monoclinic LiZnAlS3 (2 0 1) in P21; r2SCAN; specific surface energy: 0.46 J m⁻²
rhombohedral LaMg2Ni9 (01-18) in R-3m; r2SCAN; specific surface energy: 1.79 J m⁻²
trigonal Zn26SnTe27 (01-12) in P3m1; r²SCAN+rVV10 (remark: may be polar); specific surface energy: 0.48 J m⁻²
lanthanum dititanate pyrochlore (3 3 1); r2SCAN; specific surface energy: 1.00 J m⁻²
orthorhombic RhSb (2 1 0) in Pnma; r2SCAN; specific surface energy: 0.98 J m⁻²
monoclinic Al3H4F5 (0 1 0) in C2/c; r2SCAN; specific surface energy: 0.74 J m⁻²
tetragonal Pa3Ge (1 0 1) in I-42m; r2SCAN; specific surface energy: 1.50 J m⁻²
orthorhombic Y2Zn3 (1 1 1) in Cmcm; r2SCAN (remark: perhaps lowered by a distortion); specific surface energy: 1.12 J m⁻²
GeSi in R-3m, (10-14) surface; r2SCAN; specific surface energy: 1.33 J m⁻²
tetragonal Ta2WRe4Al (3 1 4) in I4/mmm; r2SCAN; specific surface energy: 3.44 J m⁻²
trigonal Y6C5 (01-11) in P-3m1; r²SCAN+rVV10; specific surface energy: 1.21 J m⁻²
triclinic YWO4 (1 0 -1) in P-1; r2SCAN; specific surface energy: 0.85 J m⁻²
tetragonal LiCuI2 (2 1 3) in I-42d; r²SCAN+rVV10; specific surface energy: 0.29 J m⁻²
tetragonal VGa3 (1 1 2) in I4/mmm; r²SCAN+rVV10; specific surface energy: 1.49 J m⁻²
TaW2Mo in C2/m, (111) surface; r2SCAN; specific surface energy: 3.59 J m⁻²
monoclinic CdBe3S4 (1 0 1) in P21; r²SCAN+rVV10; specific surface energy: 0.68 J m⁻²
orthorhombic YIrZn (0 0 1) in Pnma; r2SCAN; specific surface energy: 1.48 J m⁻²
hexagonal tantala (10-10) in P63/mmc; r2SCAN; specific surface energy: 0.57 J m⁻²
tetragonal CdIn2GeP4 (1 0 2) in I-42m; r²SCAN+rVV10; specific surface energy: 0.86 J m⁻²
LiPr2SbO6 in P21/c, (11-2) surface; r2SCAN; specific surface energy: 1.22 J m⁻²
Ga2SiSe in I-42d, (101) surface; r2SCAN (remark: may be polar); specific surface energy: 0.85 J m⁻²
orthorhombic ZrIrHg (1 1 0) in Cmcm; LDA; specific surface energy: 1.79 J m⁻²
EuNi2As2 in P4/nmm, (100) surface; r2SCAN; specific surface energy: 0.92 J m⁻²
orthorhombic Hf2Si3As (0 0 1) in Amm2; r2SCAN; specific surface energy: 0.63 J m⁻²
Gd2MgGeO6 in P21/c, (100) surface; r2SCAN; specific surface energy: 1.53 J m⁻²
rhombohedral Cs2InGaF6 (01-12) in R-3m; r²SCAN+rVV10; specific surface energy: 0.22 J m⁻²
SrPd3Ti4O12 in Im-3, (100) surface; r2SCAN; specific surface energy: 2.14 J m⁻²
orthorhombic K2AuAs (3 1 0) in Cmcm; r2SCAN; specific surface energy: 0.48 J m⁻²
trigonal Ti3Ga2N2 (01-14) in P-3m1; r2SCAN; specific surface energy: 1.36 J m⁻²
orthorhombic Y3Ni13Ru2 (3 1 0) in Cmmm; r2SCAN; specific surface energy: 2.04 J m⁻²
monoclinic Sc3ThHfCN4 (1 0 0) in C2/m; r2SCAN; specific surface energy: 0.67 J m⁻²
monoclinic Sr4Nb4O13(O2) in P21, (0 0 1) surface; r2SCAN; specific surface energy: 0.49 J m⁻²